According to SevenNet-l3i5 (machine-learned potential), BiInO2Se (space group I4mm) has a volume of 17.9 Å³ per atom.

According to r2SCAN, NaFeAs (space group P4/nmm) (+2% uniaxial strain along [001]) (remark: doubtful) has a lowest optical phonon at the zone centre (negative if imaginary) of 141.6 cm⁻¹.

According to PBE, TiTa2NbC4 (space group P2/m) (biaxially strained by +1.5% in the (001) plane) has a density of states within about 0.2 eV of the Fermi level of 0.351 states/eV per atom.

According to PBE, LaCr4Si2 (space group Pnnm) has a largest spin moment on one atom of 0.000 μB.

At the PET-OMAD-S (machine-learned potential) level, ZrTi3Si4 (space group Pm) shows a shear modulus (Hill average) of 94.28 GPa and a Young's modulus (Hill average) of 231.8 GPa.

At the AM05 level, cubic CsGeCl3 (space group Pm-3m) shows a mean electron mass of 0.16 electron masses.

At the r2SCAN level, W3MoGeSi7 (space group Cm) (biaxially strained by +1.2% in the (001) plane) shows a longest distance from W to its first shell of neighbours of 2.683 Å and a strain normal to the (001) plane of -0.422 %.

According to HSE03, a 2D slab of InTe (biaxially strained in plane by -1%) has an electron affinity of 3.75 eV.